| formula | case | method | remark | electron injection barrier at the electrode to which the polarization points [eV] | φ<sub>Bp</sub> at the interface where P points from the film into the electrode [eV] |
|---|---|---|---|---|---|
| ferroelectric Pca2_1 Hf<sub>0.5</sub>Zr<sub>0.5</sub>O<sub>2</sub>(001) film sandwiched between B-terminated ZrB<sub>2</sub>(0001) electrodes under short-circuit conditions | thickness = 8 cation planes, ordered alloy configuration, misfit strain applied to the AlB<sub>2</sub>-type ZrB<sub>2</sub> electrodes, abrupt interfaces and a single domain assumed, polarization w.r.t. nonpolar cubic fluorite | PBEsol with a finer k-mesh on r2SCAN+rVV10 geometries | the same calculation in HSE06 missed its lab check | 2.35 | 1.74 |